crystalline InP (F-43m) containing 6.25 S_P impurities per hundred P sites (1.2×10²¹ cm⁻³) (ordered doping with neutral centers, lattice parameters constrained to undoped r2SCAN+rVV10 values, excluding spin-orbit coupling) was studied in TASK on r2SCAN geometries (remark: not checked against measurements; the band is ill-defined at some k-points; the sampled k-points may miss some valleys), where its height of the Fermi level above the conduction band bottom equals 0.871 eV.
Within r2SCAN+rVV10, Co_6 on clean Si(100)-p(2×2) with buckled dimers (remark: this method missed its lab check; reactions weren't searched for, so a lower one may exist) is found to have an energy of the configuration with broken surface bonds relative to the lowest-energy intact one of -1.31 eV.
Within r2SCAN+rVV10, wurtzite GaN with Gd on 8.33% of the cation sites ((0001) film at +2% biaxial strain, one quasi-random Ga44Gd4N48 cell) (remark: not checked against measurements) is found to have a kt² of 5.2 %.
The reaction Si-H* + HfCl4 → Si-HfCl3* + HCl (ligand exchange on a hydrogen-ended surface) on Si0.5Ge0.5(100)-(2×1), with one H on each dimer atom (1.22 nm² cell) was studied in r2SCAN+rVV10 (remark: one random arrangement of the alloy), where its ZPE correction to the activation barrier, relative to the adsorbed state equals -0.06 eV, its ZPE correction to the apparent activation barrier, measured from the separated reactants equals -0.06 eV, its ZPE contribution to the adsorption energy of the precursor state before reaction equals 0.01 eV and its zero-point vibrational contribution to the energy of reaction, from isolated reactants to isolated products equals -0.04 eV.